Compound & Symmetry & Case & Functional & Remark & Result \\
\hline
monoclinic MgSnO$_{2}$ & No. 6 & with the lattice vectors of CdSnO$_{2}$ & rev-vdW-DF2 & - & theoretical band-gap energy 1.3 eV \\
SrH2 & Fm-3m & - & PET-OMat-S (machine-learned potential) & without LO-TO splitting & highest optical phonon frequency at Γ 850 1/cm \\